Simulation summary

Task: estimate the result of a mean-field microkinetic model on optB88-vdW//rev-vdW-DF2 (worse than guessing on published processes) for thermal NiCp2/H2O ALD of Ni on Ni(111) (doses: 10 Pa for 2 s then 100 Pa for 10 s, with 5 s purges) (remark: this model missed its lab check; the model has no sink for the precursor's carbon, so any that stays limits growth; no growth of Ni, with solid C favoured; that may be false, as this functional puts deposition too far uphill).
Answer: net Ni growth per cycle (100 °C) 0.00 atoms/nm² and net Ni growth per cycle (200 °C) 0.00 atoms/nm²

Task: estimate the B2GP-PLYP-D3(BJ)//ωB97X-D3(BJ) result for the gas-phase dissociative ionization e⁻ + LaCl2(NHtBu) → LaCl(NHtBu) + Cl⁺ + 2 e⁻ (remark: not checked against measurements).
Answer: thermochemical threshold energy at 0 K 18.22 eV

Task: estimate the HSE06 hybrid DFT result for N replacing O, plus added H, near the interface of an amorphous HfO2 layer on amorphous In2O3 (2.3 Å into the amorphous In2O3 from interface 1) (remark: one site in one model; the passivant doesn't stay bonded at the defect; its depth differs with its charge; not checked against measurements).
Answer: binding energy (positive if bound) relative to a free H atom (charge 0 before and after) 4.62 eV

Task: estimate the DD-r²SCAN result for the F–Pt complex (F_{i}–Pt_{Si}) in diamond cubic Si (space group Fd-3m, #227) (in its lowest form at each charge).
Answer: relaxation volume (charge -1, Fermi level at the valence band top) 6.0 Å³, relaxation volume (charge -1, Fermi level at the conduction band bottom) 8.7 Å³, slope of the formation energy with tensile biaxial strain in the (001) plane (charge -1, Fermi level at the valence band top, minimum over orientations) -115 meV/%, slope of the formation energy with tensile biaxial strain in the (001) plane (charge -1, Fermi level at the valence band top, maximum over orientations) 90 meV/%, slope of the formation energy with tensile strain under uniaxial stress along [110] (charge -1, Fermi level at the valence band top, minimum over orientations) -113 meV/% and slope of the formation energy with tensile strain under uniaxial stress along [110] (charge -1, Fermi level at the valence band top, maximum over orientations) 109 meV/%